Computed values

Formula & Symmetry & System & Theory & Remark & Result \\
\hline
Ru2Al3 & I4/mmm & 0.2 at.% excess Al & r²SCAN + transition-state theory with r²SCAN vibrations & this method missed its lab check on diffusion in compounds; uses lower magnetic states in which it wasn't relaxed; a lower path may exist & activation energy for net-transport (non-tracer) diffusion of Ru along the c axis at 300 °C 3.91 eV; lg D of Ru parallel to c at 100 °C, mass-transport diffusivity rather than tracer diffusivity, D in cm² s⁻¹ -55.9; lg D of Ru parallel to c at 300 °C, mass-transport diffusivity rather than tracer diffusivity, D in cm² s⁻¹ -37.4; lg D of Ru parallel to c at 400 °C, mass-transport diffusivity rather than tracer diffusivity, D in cm² s⁻¹ -32.3; c-axis diffusion prefactor D$_0$ for net mass transport of Ru (non-tracer) 0.001 cm²/s; activation volume for net-transport (non-tracer) diffusion of Ru along the c axis 0.86 atomic volumes \\
Ru2Si & Pnma & 0.2 at.% excess Si & r²SCAN + transition-state theory with r²SCAN vibrations & this method missed its lab check on diffusion in compounds; a lower path may exist & activation energy for net-transport (non-tracer) diffusion of Ru along the c axis at 300 °C 2.31 eV; lg D of Ru parallel to c at 100 °C, mass-transport diffusivity rather than tracer diffusivity, D in cm² s⁻¹ -35.7; lg D of Ru parallel to c at 300 °C, mass-transport diffusivity rather than tracer diffusivity, D in cm² s⁻¹ -24.8; lg D of Ru parallel to c at 400 °C, mass-transport diffusivity rather than tracer diffusivity, D in cm² s⁻¹ -21.8; c-axis diffusion prefactor D$_0$ for net mass transport of Ru (non-tracer) 3e-05 cm²/s; activation volume for net-transport (non-tracer) diffusion of Ru along the c axis 0.88 atomic volumes \\
RuSi & Pm-3m & 0.2 at.% excess Si & RPBE + transition-state theory with r²SCAN vibrations & the same calculation in r2SCAN missed its lab check on diffusion in compounds; a lower path may exist & activation energy for net-transport (not tracer) diffusion of Ru at 300 °C 3.70 eV; log10 of the mass-transport (non-tracer) diffusion coefficient of Ru in cm²/s at 100 °C -49.0; log10 of the mass-transport (non-tracer) diffusion coefficient of Ru in cm²/s at 300 °C -31.6; log10 of the mass-transport (non-tracer) diffusion coefficient of Ru in cm²/s at 400 °C -26.7 \\
cubic RuAl (ruthenium aluminide) & Pm$\bar{3}$m, #221 & off-stoichiometric, +0.2 at.% Ru & PBEsol + transition-state theory with r²SCAN vibrations & the same calculation in r2SCAN missed its lab check on diffusion in compounds; uses lower magnetic states in which it wasn't relaxed; a lower path may exist & activation energy for net-transport (not tracer) diffusion of Ru at 300 °C 4.38 eV; log10 of the mass-transport (non-tracer) diffusion coefficient of Ru in cm²/s at 100 °C -59.0; log10 of the mass-transport (non-tracer) diffusion coefficient of Ru in cm²/s at 300 °C -38.4; log10 of the mass-transport (non-tracer) diffusion coefficient of Ru in cm²/s at 400 °C -32.6 \\